RPBE//rev-vdW-DF2 predicts that *CH₃O → *HCHO + *H over Mo(111) has an activation energy from the adsorbed reactant of 0.81 eV.
optB88-vdW//rev-vdW-DF2 predicts that *CH₂C → *CHC + *H over Ru(0001) (remark: the same calculation in rev-vdW-DF2 missed its lab check) has an activation energy from the adsorbed reactant of 0.94 eV.